Calculated properties

compound; symmetry; case; measured; method; remark; heat of formation [eV atom⁻¹]
TiSnO4; P63mc; -; -; DFT-LDA; doubtful: it includes the strain energy of another functional's geometry; -2.3
Na4Mn4PAs3; No. 25; spins ferromagnetic; -; optB88-vdW; doubtful: it includes the strain energy of another functional's geometry; -0.4
BaSrHf2O6; No. 44; -; -; GGA-PBEsol; -; -3.5
SnSiS2F2; Pmn21; -; -; PBE+D2; doubtful: it includes the strain energy of another functional's geometry; -1.4
PdNi3Ge2Si2; No. 6; -; -; GGA-PBE; -; -0.4
tetragonal K2SnCl6; -; -; K2SnCl6 (Fm-3m): formation enthalpy -1477 kJ/mol (298 K); PET-OMat-S (machine-learned potential); -; -1.7
V3WO8; No. 65; -; -; r2SCAN meta-GGA; -; -2.6
Ti2NF2I; Pmmm; -; -; SevenNet-0 (machine-learned potential); -; -2.0